Computed values

r²SCAN+rVV10 gives the reaction Zr(C2H5)4* → Zr vacancy + Zr(C2H5)4(g) at a top Zr atom (originally bonded to 6 F; already out on the surface, 6.4 Å from its lattice site) on fluorinated m-ZrO₂(1̄11) with 18.0 F/nm² (reconstructed surface, 1.33 nm² cell) (remark: not checked against measurements; includes a rearrangement of the surface; the surface has many rebuilt forms, and lower ones may exist; the surface is metastable, as it has a lower form) a desorption energy of the volatile etch product of 2.02 eV.
ωB97M-V//r²SCAN+rVV10 gives the reaction Sn(NH2)4* → Sn vacancy + Sn(NH2)4(g) at a top Sn atom (originally bonded to 5 O and 1 F) on fluorinated (110)-oriented rutile SnO₂ with a surface fluorine concentration of 9.3 atoms nm⁻² (in-plane supercell area: 1.29 nm2) (remark: not checked against measurements; a state is an ion pair, not a neutral adsorbed molecule; a state may be metastable; sensitive to the slab's thickness) a desorption energy of the volatile etch product of 4.10 eV.
HSE06-D3(BJ)//r²SCAN+rVV10 gives the reaction Ti(CF3COO)4* + 4 H* (on O) → Ti vacancy holding 4 H + Ti(CF3COO)4(g) at a top Ti atom (originally bonded to 5 O) on bare anatase TiO₂(101) (in-plane supercell area: 1.55 nm2) (remark: not checked against measurements; a state may be metastable; the last uptake includes an O atom's return to its site) a desorption energy of the volatile etch product of 4.65 eV.
r²SCAN+rVV10 gives the reaction Sn(NMe2)3* + F* → Sn vacancy + SnF(NMe2)3(g) at a top Sn atom (originally bonded to 6 F) on SnF4(001) (1.65 nm² cell) (remark: not checked against measurements; a state may be metastable) a desorption energy of the volatile etch product of 4.66 eV.
HSE06-D3(BJ)//r²SCAN+rVV10 predicts that the reaction Sc(C2H5)2* + F* → Sc vacancy + ScF(C2H5)2(g) at a top Sc atom (originally bonded to 5 F) on ScF₃(100) at its fivefold site (in-plane supercell area: 1.62 nm2) (remark: not checked against measurements; includes a rearrangement of the surface; the vacancy's form may be peculiar to r2SCAN+rVV10) has a desorption energy of the volatile etch product of 5.45 eV.
RPBE//r²SCAN+rVV10 gives the reaction La(OH)2* + F* → La vacancy + LaF(OH)2(g) at a top La atom (originally bonded to 9 F) on LaF₃(0001) facet (in-plane supercell area: 1.33 nm2) (remark: not checked against measurements) a desorption energy of the volatile etch product of 3.17 eV.
RPBE//r²SCAN+rVV10 predicts that the reaction NiI* + F* → Ni vacancy + NiFI(g) at a top Ni atom (originally bonded to 5 F) on NiF2(110) (1.20 nm² cell) (remark: not checked against measurements) has a desorption energy of the volatile etch product of 2.20 eV.
rev-vdW-DF2//r²SCAN+rVV10 gives the reaction Al(CH3COO)3* → Al vacancy + Al(CH3COO)3(g) at a top Al atom (originally bonded to 5 F) on five-coordinate site of α-AlF₃(011̄2) (in-plane supercell area: 1.92 nm2) (remark: not checked against measurements; a state may be metastable) a desorption energy of the volatile etch product of 4.70 eV.